First-principles data

crystal, symmetry, system, functional, remark, result
amorphous ternary oxide containing gallium and zinc in a mole ratio of 1 to 1, -, "Ga atom (bonded to 4 O; 3.48 Å from the defect) at interstitial H (charge +1; as a hydroxyl; nearest metals Zn at 2.3 Å, Zn at 2.4 Å, Zn at 2.5 Å, Zn at 2.8 Å and Zn at 3.2 Å)", DFT-r2SCAN, "not checked against measurements; a learned potential made the glass; without the cell's charged background, about 0.2 eV higher per unit of positive charge; with the core hole its sign may differ", "Ga 1s BE shift (initial state only) vs. mean Ga BE of the defect-free film 0.34 eV; initial-state contribution to the Ga 1s binding energy shift, referenced to the same atom with no defect present 0.05 eV"
a-SiN:H with 20 at.% H (Si₄₄N₆₂H₂₆ model), -, "reaction Si-H + H2 → Si-H + H2 of one molecule with one Si-H bond, for one typical Si–H bond of length 1.45 Å, with Si bound to 1 H and 3 N and the departing H bound to 1 Si", transition-state theory on r2SCAN+rVV10, not checked against measurements; the glass is a bond-switching model; a higher saddle may lie on the way; no tunnelling or back reaction, decadic logarithm of the kinetic prefactor in s⁻¹ with the zero-point vibrational term at 900 °C 12.3
clean C54-TiSi₂(001) surface, -, "inhibitor layer of aniline (bound by aniline → C6H6N* + H*), cell footprint 1.57 nm²", rev-vdW-DF2//r2SCAN+rVV10, r2SCAN+rVV10 missed its lab check on layers' densities and losses; the slab has a lower form, "ΔE per molecule added, θ = 0 → 0.6 nm⁻² -1.62 eV; ΔE per molecule added, θ = 0.6 → 1.3 nm⁻² -1.61 eV; ΔE per molecule added, θ = 1.3 → 1.9 nm⁻² -1.54 eV; ΔE per molecule added, θ = 1.9 → 2.6 nm⁻² -1.13 eV; ΔE per molecule added, θ = 2.6 → 3.2 nm⁻² -1.23 eV; ΔE per molecule added, θ = 3.2 → 3.8 nm⁻² -1.23 eV"
α-Al₂O₃, "R3̄c, rhombohedral", "gold incorporated on the aluminum sublattice, charge state -2, off-center Au, phonon-carrier scattering neglected, directionally averaged", PBEsol (partly with r2SCAN force constants) + T-matrix and Boltzmann transport, the same calculation in r2SCAN missed its lab check on dopants that give free carriers; the defect's scattering is probably a little low, "threshold defect concentration (10% decrease in lattice thermal conductivity κ_lat, 300 K) 1.2e+19 cm^-3; threshold defect concentration (50% decrease in lattice thermal conductivity κ_lat, 300 K) 1.9e+20 cm^-3"
gaseous Ta(iPr)F4, -, name: tetrafluoro(isopropyl)tantalum, binary-encounter-Bethe (BEB) theory on Hartree-Fock orbitals with an ωB97M-V threshold, not checked against measurements; Hartree-Fock's electronic state may differ from DFT's, total electron-impact ionization cross section at the peak 14.2 Å²; E(σ_max) for electron-impact ionization 98 eV
the gas-phase reaction BiH2(NH2) → BiH2 + NH2, -, -, CCSD(T)//PBE0-D3(BJ), not checked against measurements, enthalpy of bond dissociation at 298 K 213.0 kJ mol⁻¹
borophosphosilicate glass with three B and two P to 14 Si (modelled as Si28B6P4O75), -, "reaction B-O + HCl → B-Cl + H-O of one molecule with one B-O bond, at one 1.37 Å bond picked for a low transition state, with the attacked B bonded to 3 O, and the leaving O to 1 B and 1 Si at an angle of 118° to the bond", r2SCAN+rVV10, not checked against measurements; the glass is a bond-switching model, energy of the molecular precursor state relative to the gas-phase molecule plus the empty glass -0.59 eV
Mo(110) slab with a p(2×1) array of O adatoms in threefold-coordinated hollows (½ monolayer), -, "C atom (bonded to 3 H and C) of intact adsorbed acetic acid, adsorbed at a surface density of 0.89 × 10¹⁴ per cm²", PBEsol ΔSCF on r2SCAN+rVV10 geometries, -, "C 1s binding energy (referenced to the Fermi level, calibrated to one measured line) 285.76 eV"
Au(111) at a terrace loading of 3.4 Cl/nm², -, "etch step *AuCl2 + *Cl → AuCl3(g) (the Au is an adatom, and takes Cl from the terrace), simulation cell with a 1.16 nm² cross-section parallel to the surface", rev-vdW-DF2//r2SCAN+rVV10, not checked against measurements; the saddle may be that of another motion, "activation energy from the initial state 0.97 eV; activation energy of the reverse reaction, measured from the adsorbed products 0.05 eV; maximum energy climb along the path through desorption, from any state to a later one 3.34 eV"
Pca2_1 Hf₀.₅Zr₀.₅O₂ (010) slab in vacuum (6 cation layers), -, "polar axis along c, alternating Hf and Zr planes, 2 HCl adsorbed per 27 Å² surface cell on each side", r2SCAN+rVV10, not checked against measurements; sensitive to the arrangement of H; the k-mesh can miss a band edge, "electron affinity (EA) based on the bulk conduction band edge, averaged over the top and bottom surfaces 4.16 eV"
α-GaN, -, "nitrogen vacancy defect, spin-polarized, total moment 0 μB at charge state +3 and 1 μB at charge state +2", DD-r2SCAN, one charge is never the lowest (negative U); such values missed their lab check, "vertical PL energy, conduction band electron captured by the defect at q = +3 2.04 eV; Franck-Condon photoionization energy for hole release from charge +3 1.65 eV"
the gas-phase dissociative ionization e⁻ + SiBrI2 → SiBrI + I⁺ + 2 e⁻, -, -, CCSD(T)//ωB97X-D3(BJ), not checked against measurements, minimum energy thermochemically required for the reaction at 0 K 11.67 eV
amorphous In-Ga-Zn oxide (In:Ga:Zn = 1:3:6), -, "Ga atom (bonded to 4 O at 1.80 to 1.87 Å) (the 3rd highest in coupling of 4 such), defect-free, quenched sample 3", DFT-r2SCAN, "such values missed their lab check; a learned potential made the glass; the sign means little, as η is near 1", ⁷¹Ga quadrupolar coupling constant C_Q 12.5 MHz; electric-field-gradient (EFG) asymmetry η 0.93
trigonal Ta₂N, "P3̄1m, trigonal", "oxygen at an interstitial site, a further low-energy site, O surrounded by 4 Ta and 3 N, offset 1.64 Å from the closest undisplaced Ta position", DFT-r2SCAN, "rough, from a coarse k-mesh", trace of the relaxation volume tensor 7.7 Å3
a-SiO₂ terminated by OH at an areal density of 4.1 nm⁻², -, "band of the antisymmetric Si-O stretch of OH bonded to Si (mixed with the bend of OH bonded to Si; motion of the slab's own bonds; one mode per cell) at the reacting site before the step O-H* + SiMe3Cl → O-SiMe3* + HCl, cell covering 1.5 square nanometres", DFT-PBEsol, "not checked against measurements; one small patch, and a learned potential made the glass", I_IR per cell (E ⊥ surface) 22 km/mol
NiAs-type NiBi, -, r2SCAN-optimized geometry, PBEsol + Boltzmann transport with a constant relaxation time, the same calculation in r2SCAN missed its lab check on Hall coefficients for a constant mean free path, "ordinary low-field Hall coefficient R_H for B ∥ a at 295 K (negative for electrons) -0.627 ×10⁻¹⁰ m³/C; initial slope dρ_H/dB of the ordinary Hall resistivity at 295 K for B ∥ c (negative if electron-like) -1.38 ×10⁻¹⁰ m³/C; 295 K ordinary Hall coeff. (low field, avg. over directions, − for electrons, + for holes) -0.878 ×10⁻¹⁰ m³/C"